Simulation summary

Task: estimate the r²SCAN + Landauer transport result for the Mn-decorated (10-11)[1-210] symmetric tilt grain boundary in hcp Ru (substituting for Ru, 1.52 solute atoms per nm²) (remark: this method missed its lab check on pure metals' clean boundaries; the functionals differ widely on the added resistance; what a magnetic solute adds depends strongly on the functional; the functionals differ on the solute's moment; may not be converged).
Answer: excess specific resistance relative to the clean boundary 0.085 fΩ m², resistance–area product (RA) 0.369 fΩ m², mean electron reflection probability 37.5 % and G/A (Landauer) 1.016 ×10¹⁵ S/m²